Computed values

Compound  Space group  System  Functional  Remark  Result
Mn₆FeCo₅  Immm, #71  -  PBEsol+DMFT  -  largest lasting moment of a d shell in the paramagnet 3.003 μB; largest instantaneous moment of a d shell 3.299 μB
CoPd₂  C2/m, #12  -  PBEsol+DMFT  -  largest lasting moment of a d shell in the paramagnet 1.830 μB; largest instantaneous moment of a d shell 1.986 μB
TaRuCoAl  F-43m, #216  iron replacing cobalt (FeCo), 1 in 8  PBEsol+DMFT  -  largest lasting moment of a d shell in the paramagnet 0.745 μB; largest instantaneous moment of a d shell 1.698 μB
CaNiPN(100) surface  P4/nmm, #129  7.2 Å film  PBEsol+DMFT  -  largest lasting moment of a d shell in the paramagnet 0.035 μB; largest instantaneous moment of a d shell 0.768 μB; mass enhancement of the quasiparticles 1.026
LaMn₆Sn₄Ge₂  P6/mmm, #191  -  PBEsol+DMFT  -  largest lasting moment of a d shell in the paramagnet 2.314 μB; largest instantaneous moment of a d shell 2.863 μB
TaNb₂Ge₂(100) surface  P4/mbm, #127  10.2 Å film  PBEsol+DMFT  -  largest lasting moment of a d shell in the paramagnet 0.126 μB; largest instantaneous moment of a d shell 1.768 μB; mass enhancement of the quasiparticles 1.066
TaV2N  C2/m  (001) surface, 11.2 Å film  PBEsol+DMFT  -  largest lasting moment of a d shell in the paramagnet 2.089 μB; largest instantaneous moment of a d shell 2.676 μB
Zn3V2O8  Cmce  Fe substituting for Zn (site 1 of 2), 1 in 6  PBEsol+DMFT  -  largest lasting moment of a d shell in the paramagnet 3.805 μB; largest instantaneous moment of a d shell 3.838 μB
2H-YCuO2  P63/mmc  Na substituting for Cu, 1 in 8  PBEsol+DMFT  -  largest lasting moment of a d shell in the paramagnet 0.006 μB; largest instantaneous moment of a d shell 0.387 μB
tetragonal Nb₄N₃  -  -  PBEsol+DMFT  -  largest lasting moment of a d shell in the paramagnet 0.088 μB; largest instantaneous moment of a d shell 1.631 μB
Ti₈N₄O  P-4m2, #115  phosphorus replacing nitrogen (PN) (site 2 of 3), 1 in 8  PBEsol+DMFT  -  largest lasting moment of a d shell in the paramagnet 0.165 μB; largest instantaneous moment of a d shell 1.588 μB
ZrCrNi₄  F-43m, #216  niobium replacing zirconium (NbZr), 1 in 4  PBEsol+DMFT  not the ground state  largest lasting moment of a d shell in the paramagnet 4.029 μB; largest instantaneous moment of a d shell 4.165 μB
FeGe2  I4/mcm  -  PBEsol+DMFT  -  largest lasting moment of a d shell in the paramagnet 0.923 μB; largest instantaneous moment of a d shell 1.892 μB
SrRh₂Zn₂(100) surface  I4/mmm, #139  6.4 Å film  PBEsol+DMFT  -  largest lasting moment of a d shell in the paramagnet 0.150 μB; largest instantaneous moment of a d shell 1.040 μB; mass enhancement of the quasiparticles 1.174
HoNi₄Au  F-43m, #216  -  PBEsol+DMFT  -  largest lasting moment of a d shell in the paramagnet 0.192 μB; largest instantaneous moment of a d shell 1.015 μB
Cu₂Fe₂Co₂SnGe₃  Pmm2, #25  -  PBEsol+DMFT  -  largest lasting moment of a d shell in the paramagnet 0.687 μB; largest instantaneous moment of a d shell 1.833 μB; mass enhancement of the quasiparticles 1.663